First-principles data

formula & symmetry & system & functional & remark & result \\
\hline
Zr2Ru3In & P4/mmm & - & LDA & - & DOS near EF (about ±0.4 eV) 0.446 states/eV per atom \\
KFeO₃ & #166 & - & PET-OMat-S (machine-learned potential) & - & compression modulus 43 GPa \\
BaZn₂InSn & - & (100) slab, slab thickness of about 9 Å, indexed in the ordered cell, In atoms nearest the surface replaced with Ag & vdW-DF-C09 & - & electron work function 2.9 eV \\
CaRuP & #129 & - & HSE12 & - & calculated band gap 0.0 eV \\
Ba3NiO4 & R-3c & Nb substituting for Ni, 1 in 4 & r²SCAN & - & unit-cell parameter a 7.890 angstrom; length of lattice vector c 16.80 angstrom; mean dopant-site bond length (CN = 3) 1.844 angstrom; relative change in volume per atom 2.420 % \\
Ba2PdZn3Ga4 & P-4m2 & neutral Ba vacancy, 30-atom cell, from the pure elements & HSE & doubtful: it includes the strain energy of another functional's geometry & energy of formation 3.2 eV \\
ScNb2Rh9 & P4/mmm & neutral Nb-on-Rh antisite (site 4 of 4), 48-atom cell & r2SCAN+SOC & - & DOS near EF (about ±0.4 eV) 0.704 states/eV per atom \\
La₂PtNi₄Sb₃ & #21 & Sb-site As (5-fold site), 1 in every 9 substituted & GGA-PBEsol & - & substitutional energy -0.6 eV \\
chalcopyrite CuGaS₂ & - & S-site Ge, 1 in every 16 substituted & HSE & doubtful & net magnetic moment of the simulation cell (spin only) 0.500 Bohr magnetons; highest spin magnetic moment among all atomic sites 0.123 Bohr magnetons \\
Ba₄MnTaO₈ & #65 & neutral H interstitial, 28 atoms per supercell & GGA-PBEsol & - & net magnetic moment of the simulation cell (spin only) 8.999 Bohr magnetons; highest spin magnetic moment among all atomic sites 4.235 Bohr magnetons \\
NbWS₃Se & #6 & 2D sheet, 2L & optB88-vdW & - & energy of cleavage 0.5 J/m2 \\
Rb₂LiHgF₆ & #225 & - & r²SCAN & - & DOS near EF (about ±0.4 eV) 0.460 states/eV per atom \\
HfMoSi & #189 & (10-10) surface plane, 18.2 Å thick film & GGA-PBEsol & - & electron work function 4.1 eV \\
LaAgInGa & #216 & (110) surface plane, 12.6 Å thick film & WC & - & electron work function 3.6 eV \\
La3Ag5Zn6 & C2/m & neutral Ag-on-La antisite (17-fold site), 28-atom cell, from the pure elements & r²SCAN & - & energy of formation 2.2 eV \\
CuZn₃Ga & #63 & - & r²SCAN & - & volume 14 Å^3/atom \\
La₃FeC₃ & #63 & (110) surface plane, 13.4 Å thick film & BLYP & - & DOS near EF (about ±0.2 eV) 0.622 states/eV per atom; spin polarisation near the Fermi level -7.65 %; highest spin magnetic moment among all atomic sites 0.804 Bohr magnetons \\
Mg₂ZrRh & #139 & - & GGA-PBEsol & - & compression modulus 79 GPa \\
Ta2N & P-31m & Ru substituting for Ta, 1 in 18 & r2SCAN+SOC & - & substitutional energy 2.1 eV \\
Cu₃Nb₂O₈ & #2 & - & GGA-PBEsol & not the ground state & E_f -1.7 eV per atom \\
BeZn2Se2Te & P3m1 & (11-20) surface, 8.0 Å film & HSE12s & - & VBM depth below vacuum 6.3 eV \\
Ta₆VFe & #139 & - & HSE & - & calculated band gap 0.0 eV \\
CrPt6In & P4/mmm & neutral C interstitial, 32-atom cell & HSE & - & DOS near EF (about ±0.4 eV) 0.513 states/eV per atom; spin polarisation near the Fermi level 16.26 %; highest spin magnetic moment among all atomic sites 3.313 Bohr magnetons \\
CaSn₂Te₃ & #164 & (11-20) surface plane, 8.9 Å thick film & SOGGA & - & calculated minimum vertical band gap 1.265 eV \\
BaPtBiO₆ & #149 & - & HSE & doubtful: the cells may differ in a second way, such as a distortion that only some of them made, so their differences needn't come from the stated change & DOS near EF (about ±0.4 eV) 0.560 states/eV per atom \\
Hf₄CoAg & #123 & Ag-site Au, 1 in every 4 substituted & r2SCAN+rVV10 & - & DOS near EF (about ±0.4 eV) 0.621 states/eV per atom; spin polarisation near the Fermi level -2.49 %; net magnetic moment of the simulation cell (spin only) 3.961 Bohr magnetons; highest spin magnetic moment among all atomic sites 1.373 Bohr magnetons \\
GaAlAs₂ & #156 & neutral Al vacancy (site 2 of 3), 48 atoms per supercell & PBEsol+D3(BJ) & doubtful & net magnetic moment of the simulation cell (spin only) 0.987 Bohr magnetons \\
BaSrTe₂ & #160 & (11-20) surface plane, 9.4 Å thick film & HSE & - & CBM depth below vacuum 2.1 eV \\
Ti₄SnSiN₂ & #187 & neutral Si-on-Sn antisite, 32-atom cell, μi = μi(pure element) & PET-OMat-S (machine-learned potential) & - & energy of formation -0.3 eV \\
Mg₅Sc₆Al & #65 & - & r²SCAN & - & unit-cell parameter a 5.022 angstrom; b-axis lattice constant 15.10 angstrom; length of lattice vector c 7.111 angstrom \\
IrSn₂ & #225 & Ir-site Zr, 1 in every 8 substituted & LDA & - & DOS near EF (about ±0.4 eV) 0.460 states/eV per atom \\
Nb₂TiSe₆ & - & Se-site As (next to 1 Nb and 2 Ti) in a sheet, 1 in every 18 substituted & r²SCAN & doubtful & substitutional energy 1.3 eV \\